| Crystal | Space group | Case | Functional | Remark | Density-of-states mass of the electrons in HSE06 [mₑ] |
|---|---|---|---|---|---|
| Mg8CdMo15O32 | Cm | carriers: electrons | HSE06 with spin-orbit coupling where it matters, at 300 K | without spin-orbit coupling | 5.58 |
| In₁₇PaMo₂TcO₃₆ | P1, no. 1 | carriers: electrons | HSE06 with spin-orbit coupling where it matters, at 300 K | without spin-orbit coupling | 5.77 |